tetragonal cesium potassium manganese fluoride (Cs2KMnF7) in P4/mbm / r2SCAN meta-GGA / largest local magnetic moment (spin contribution): 2.820 μB
hexagonal tantalum tungsten nitride (TaW4N5) in P-6m2, same cell size and shape as TaNb4N5 / GGA-PBE / theoretical E_gap: 0.00 eV
trigonal GeSi2Sn in P3m1 / r2SCAN meta-GGA / lattice parameter a: 4.034 Å / lattice parameter c: 13.56 Å / volumetric mass density: 4.301 g/cc / mean nearest-neighbor separation: 2.464 Å / minimum first-shell distance around Sn: 2.572 Å / longest center-to-vertex distance in the Sn coordination polyhedron: 2.702 Å
Al2AsSb in R3m / GGA-PBE / theoretical E_gap: 0.36 eV
triclinic hafnium titanium zirconium oxide (HfTiZr2O8) in P-1, +3% biaxial strain in (001), no Poisson relaxation / HSE06 hybrid DFT / theoretical E_gap: 3.86 eV
tetragonal Au2KNaO2Rb4 in P4/mmm, -4.5% biaxial strain in (001), no Poisson relaxation / HSE03 (remark: doubtful: the step to a band edge, which was taken from another method's bands, may not hold here) / theoretical E_gap: 0.93 eV
monoclinic Cd2SSe in Cm, Cm atomic arrangement with 50% mixed pairs / GGA-PBE / mean atomic volume: 27.9 Å3/atom
rhombohedral tin carbide (SnC4) in R3m / GGA-PBE / volumetric mass density: 5.843 g/cc / mean nearest-neighbor separation: 1.799 Å / lattice parameter a: 2.718 Å / lattice parameter c: 44.43 Å / average Sn-site bond length (4 nearest neighbors): 2.490 Å